Computed values

MgZnO2 in Cm, no. 8, copper incorporated on the zinc sublattice (Cu_{Zn}) (site 2 of 3), 1 in every 9 substituted; PBEsol; total spin moment ms of the cell: 0.999 μB; highest spin magnetic moment among all atomic sites: 0.586 μB
EuIn2As2 in P63/mmc, no. 194, neutral interstitial indium (In_{i}), 30 atoms/cell; PBEsol; total spin moment ms of the cell: 41.49 μB; highest spin magnetic moment among all atomic sites: 6.739 μB